First-principles data

PBEsol gives Mn₃CdTe₄ (P4̄3m, No. 215) (remark: not the ground state) a formation energy of 0.01 eV per atom.

PET-OMat-S (machine-learned potential) predicts that Mn2SnS4 (Cmmm) has a formation energy of -0.48 eV per atom.

RPA@r2SCAN predicts that HfTi₂Cr (Immm, No. 71) has a formation energy of 0.06 eV per atom.

r2SCAN gives NaIrS₂ (R3̄m, No. 166) a formation energy of -0.86 eV per atom.

SevenNet-l3i5 (machine-learned potential) gives BaAu3Ga (I4mm) a formation energy of -0.56 eV per atom.

vdW-DF-cx predicts that Rb₂La₂SSe₃ (P3m1, No. 156) has a formation energy of -1.98 eV per atom.

MACE-MPA-0 (machine-learned potential) predicts that YAuOSe (Cmme, No. 67) has a formation energy of -1.91 eV per atom.

LDA predicts that LiSrP (P6₃/mmc, No. 194) has a formation energy of -1.06 eV per atom.